Calculated properties

crystal	space group	theory	remark	V/N [Å^3/atom]
Cr3WN4	P-6m2	MS2	doubtful	8.6
Al2Pd	Fm-3m	EAM (force field)	-	18.5